First-principles data

C6 Ti1 Zr5 [P-1], Cl_{C} defect (next to 6 Zr), 1 of 18 replaced
functional: HSE
density of states within about 0.4 eV of the Fermi level: 0.136 states/eV per atom

As4 Cd2 Ge1 Sn1 [I-4], (100) surface plane, film 12.0 angstroms in thickness
functional: r²SCAN
electron affinity: 4.11 eV

Bi1 Hf1 Sb1 Zr1 [P-3m1], (11-20) surface plane, film 10.3 angstroms in thickness
functional: BEEF-vdW
work function: 4.15 eV

fergusonite YTaO4 [C2/c], Ge_{Ta} defect, 1 of 4 replaced
functional: r²SCAN
substitution energy: 7.01 eV